## InGaNAs (space group P3m1), Pb substituting for In, 1 in 9
GGA-PBEsol results
substitution energy E$_{sub}$: 1.09 eV

## G-phase MnAl$_{12}$, Ag-on-Mn substitution, 1 out of 4
r²SCAN results
remark: doubtful
substitution energy E$_{sub}$: 1.97 eV

## BaI$_{2}$O$_{6}$ (space group #15), N-on-O substitution (site 3 of 3), 1 out of 24
r2SCAN+D4 results
substitution energy E$_{sub}$: 4.78 eV

## pentavanadium octasulfide (V$_{5}$S$_{8}$) (space group #12), Re-on-S substitution (site 1 of 3), 1 out of 16
GGA-PBEsol results
substitution energy E$_{sub}$: 4.00 eV

## YPdGe$_{2}$ (space group #12), Au-on-Pd substitution, 1 out of 8
r2SCAN+rVV10 results
remark: doubtful: it includes the strain energy of another functional's geometry
substitution energy E$_{sub}$: 0.87 eV

## Ti$_{3}$SiN$_{2}$ (space group #194), Al-on-Si substitution, 1 out of 8
PET-OMAD-S (machine-learned potential) results
substitution energy E$_{sub}$: 0.38 eV

## WC-type tungsten mononitride, Se-on-N substitution, 1 out of 18
PET-OMAD-S (machine-learned potential) results
substitution energy E$_{sub}$: 4.24 eV

## Na$_{3}$CrCl$_{6}$ (space group #163), S-on-Cl substitution, 1 out of 24
MACE-MPA-0 (machine-learned potential) results
substitution energy E$_{sub}$: 2.43 eV

## Mg$_{9}$GaSn$_{2}$ (space group #123), In-on-Sn substitution, 1 out of 8
HSE results
remark: doubtful: it includes the strain energy of another functional's geometry
substitution energy E$_{sub}$: 0.24 eV

## potassium tantalate (KTaO$_{3}$) (space group #221), Zn-on-Ta substitution, 1 out of 8
r²SCAN results
substitution energy E$_{sub}$: 11.88 eV

## TiIr$_{2}$Ga (space group #123), Al-on-Ga substitution, 1 out of 8
optB88-vdW results
remark: doubtful: it includes the strain energy of another functional's geometry
substitution energy E$_{sub}$: -0.99 eV

## beta-Mn$_{3}$Al$_{9}$Si, Zn-on-Al substitution (13-fold site), 1 out of 18
LDA results
remark: doubtful: it includes the strain energy of another functional's geometry
substitution energy E$_{sub}$: 0.36 eV

## AuSnSb (space group R3), Zn substituting for Au (site 1 of 3), 1 in 12
PET-OMat-S (machine-learned potential) results
substitution energy E$_{sub}$: 0.28 eV

## rhombohedral potassium niobate (space group #160), Eu-on-K substitution, 1 out of 9
GGA-PBEsol results
substitution energy E$_{sub}$: -2.56 eV

## Ti$_{2}$As (space group #157), Zr-on-Ti substitution (12-fold site), 1 out of 18
MACE-MPA-0 (machine-learned potential) results
substitution energy E$_{sub}$: 0.56 eV

## Ga$_{5}$Al$_{3}$As$_{6}$Sb$_{2}$ (space group #6), Sn-on-Sb substitution (next to 1 Al and 3 Ga), 1 out of 4
HSE results
remark: doubtful
substitution energy E$_{sub}$: 1.17 eV

## orthorhombic gallium(III) selenide (space group #44), Al-on-Ga substitution, 1 out of 18
HSE results
substitution energy E$_{sub}$: -0.71 eV

## Y2Ni3ZnGe4 (space group P-4m2), In substituting for Zn, 1 in 4
r2SCAN+SOC results
remark: doubtful: it includes the strain energy of another functional's geometry
substitution energy E$_{sub}$: 0.68 eV

## Zr5Te6 (space group P-3m1), I substituting for Te (site 1 of 3), 1 in 18
r2SCAN+SOC results
remark: doubtful: it includes the strain energy of another functional's geometry
substitution energy E$_{sub}$: 0.73 eV

## VZn$_{7}$ (space group #225), Hg-on-Zn substitution (next to 12 Zn), 1 out of 28
GGA-PBEsol results
remark: doubtful
substitution energy E$_{sub}$: 0.55 eV

## YRh5SnP2 (space group P4/mmm), Ga substituting for Sn, 1 in 4
rev-vdW-DF2 results
remark: doubtful: it includes the strain energy of another functional's geometry
substitution energy E$_{sub}$: -0.43 eV

## Ba$_{2}$Zn$_{4}$In$_{3}$Sn (space group #21), Co-on-Zn substitution (site 2 of 3), 1 out of 12
SevenNet-0 (machine-learned potential) results
substitution energy E$_{sub}$: 1.07 eV

## C40 tungsten disilicide, Cu-on-Si substitution, 1 out of 18
r2SCAN+rVV10 results
remark: doubtful: it includes the strain energy of another functional's geometry
substitution energy E$_{sub}$: 0.10 eV

## RuTlOCl$_{4}$, S-on-Cl substitution in a sheet, 1 out of 16
PET-OMAD-S (machine-learned potential) results
substitution energy E$_{sub}$: 1.09 eV